Computed values

1. InGaZnO4 in P2/m, Mn on Ga's site, Ga and Zn ordered in rows, charge +2, spin 1, about Cs symmetry, nucleus: In with 6 O at 2.13 to 2.28 Å, 3.61 Å from the atom with the most spin, mean of 2 alike: PBEsol on HSE06 geometries (remark: the isotropic part lacks core polarization) isotropic ¹¹⁵In hyperfine coupling a 11.1 MHz, axial ¹¹⁵In hyperfine coupling b (A∥ = a + 2b) 1.64 MHz
2. bixbyite In2O3, Ti–O defect pair (Ti_In–O_i), charge 0, spin 1/2, on the In site with 6 O at a mean 2.19 Å, about C1 symmetry, nucleus: In with 6 O at 2.12 to 2.20 Å, 3.76 Å from the atom with the most spin: r2SCAN on HSE06 geometries (remark: this charge is never the stable one; the isotropic part lacks core polarization) isotropic ¹¹⁵In hyperfine coupling a -51.7 MHz, axial ¹¹⁵In hyperfine coupling b (A∥ = a + 2b) 1.79 MHz